{"formula": "amorphous SiO2 with 4.1 OH per nm²", "case": "reaction O-H* + Si2Cl6 → O-Si(SiCl3)Cl2* + HCl at a full inhibitor layer of (dimethylamino)trimethylsilane (bound by SiMe3(NMe2) + H* → SiC3H9* + C2H7N; 2.8 per nm²), less one molecule per cell,, 1.45 nm² cell", "xc": "HSE06-D3(BJ)//r²SCAN+rVV10", "remark": "not checked against measurements; one patch of a glass that a learned potential made; the slab has a lower form", "apparent activation energy relative to the separated reactants [eV]": 0.66, "transition-state energy relative to the adsorbed state [eV]": 1.35, "ΔE_TS = E_TS(with inhibitor) − E_TS(without inhibitor), best site on each surface [eV]": 0.71, "reaction energy to the adsorbed products, relative to the separated reactants [eV]": -0.27, "ΔE_rxn (separated reactants → separated products) [eV]": 0.01}
{"formula": "amorphous Ga-Zn mixed oxide with a molar Ga-to-Zn ratio of 1:5", "case": "Zn atom (bonded to 4 O; 3.61 Å from the defect) at interstitial H (charge -1; as H on metal; nearest metals Zn at 1.6 Å, Zn at 1.8 Å, Zn at 1.9 Å, Zn at 3.3 Å and Zn at 3.4 Å)", "xc": "HSE06 on r²SCAN geometries", "remark": "such values missed their lab check; a learned potential made the glass; usually not the lowest form at this charge", "QCC C_Q for Zn-67 [MHz]": 16.5}
{"formula": "low-density a-InGaZnO4 (ρ = 5.53 g/cm³)", "case": "Zn atom (bonded to 5 O; 3.94 Å from the defect) at an O vacancy holding one H (charge -1; as H on metal; the missing O was bonded to 2 In and 1 Ga; nearest metals In at 1.4 Å, In at 2.1 Å, Ga at 2.7 Å, Ga at 3.2 Å and Zn at 3.2 Å)", "xc": "HSE06 on r²SCAN geometries", "remark": "such values missed their lab check; a learned potential made the glass; it may ionize in a larger cell; metals trap two of the electrons, and in HSE06 such forms are almost never as stable as charge +1", "QCC C_Q for Zn-67 [MHz]": 13.8}
{"formula": "gaseous SiCl2(NMe3)⁻", "case": "doublet, in loosely held pieces, anion of: dichloro(trimethylamine)silicon", "xc": "ωB97X-D3(BJ)", "d_min(Si–Cl) [angstrom]": 2.176, "silicon–nitrogen distance [angstrom]": 1.976}
{"formula": "amorphous mixed oxide of indium, gallium and zinc in the atomic proportions 1:3:2", "case": "In atom (bonded to 5 O; 1.98 Å from the defect) at an O vacancy (charge +2; the missing O was bonded to 2 In and 2 Zn; nearest metals In at 2.0 Å, In at 2.2 Å, Zn at 2.7 Å, Zn at 3.2 Å and Zn at 3.7 Å)", "xc": "HSE06 on r²SCAN geometries", "remark": "such values missed their lab check, which had only other elements; a learned potential made the glass", "indium-115 quadrupolar coupling C_Q [MHz]": -167}
{"formula": "loss of one H atom from adsorbed CH3C(CH3)C(CH3)CH3 to the Ru(10-15) surface, leaving CH3C(CH2)C(CH3)CH3* and H*", "xc": "optB88-vdW//rev-vdW-DF2", "remark": "the same calculation in rev-vdW-DF2 missed its lab check", "transition-state energy relative to the adsorbed reactant [eV]": 0.23, "saddle-point energy with respect to the gaseous reactant [eV]": -1.70}
{"formula": "2H-MoSe2 (P63/mmc) with 12.5% of the Mo atoms replaced by Nb (2.0×10²¹ cm⁻³)", "case": "bulk layered compound, periodic impurities in the neutral charge state, lattice vectors from r2SCAN+rVV10 before doping, SOC off", "xc": "TASK on r²SCAN+rVV10 geometries", "remark": "not checked against measurements", "shift of the valence band maximum on doping, referenced to the host atomic cores [eV]": 0.193, "unfolded spectral weight of the valence band maximum [%]": 91, "proportion of the VBM wavefunction residing on Nb [%]": 10, "minority-minus-majority spin splitting of the valence band maximum (VBM) [eV]": 0.045, "E_C(doped) − E_C(undoped) with the host cores aligned [eV]": 0.087, "spectral weight retained by the conduction band edge [%]": 92}
{"formula": "gas-phase dissociative ionization e⁻ + SiH2(OEt)2 → SiH(OEt)2 + H⁺ + 2 e⁻", "xc": "CCSD(T)//ωB97X-D3(BJ)", "remark": "not checked against measurements", "thermodynamic energy threshold E_thr at 0 K [eV]": 17.67}
{"formula": "CNH adsorbed on Si-terminated IrSi(011) (axes b < a < c)", "xc": "r²SCAN+rVV10//rev-vdW-DF2", "remark": "the same calculation in rev-vdW-DF2 missed its lab check", "formation energy referenced to gas-phase CH4, NH3 and H2 [eV]": 1.88}
{"formula": "gas-phase dissociative ionization e⁻ + WMe → W + CH3⁺ + 2 e⁻", "xc": "CCSD(T)//ωB97X-D3(BJ)", "remark": "not checked against measurements; a ground state's spin is unsure", "thermodynamic energy threshold E_thr at 0 K [eV]": 12.40}
{"formula": "chlorine-passivated silicon (001) surface with 2×1 periodicity", "case": "reaction AsH3(g) + Cl* → AsH2* + HCl(g) (exchange with a surface group; the two bonds swap partners) at a surface Ge atom next to Ge, 2.36 nm² surface cell", "xc": "RPBE//r²SCAN+rVV10", "remark": "not checked against measurements", "adsorption energy of the reactant before it reacts (negative values mean binding) [eV]": 0.07, "ΔE_rxn from the separated reactants to the separated products [eV]": 0.10, "energy of the adsorbed products relative to the separated reactants, before desorption [eV]": 1.07}
{"formula": "wurtzite GaN", "sg": "P63mc", "case": "B on Ga's site next to interstitial N, charge +1, spin 1, about Cs symmetry, nucleus: N with 4 Ga at 1.89 to 1.94 Å, 2.77 Å from the atom with the most spin", "xc": "DD-PBE0 on HSE06 geometries", "isotropic hyperfine parameter A_iso of ¹⁴N [MHz]": 4.46, "¹⁴N anisotropic hyperfine constant b (A∥ = a + 2b) [MHz]": 1.21, "quadrupolar coupling constant C_Q for nitrogen-14 [MHz]": 0.47, "∫(ρ↑ − ρ↓) dV over the atom's Voronoi cell [electrons]": 0.044}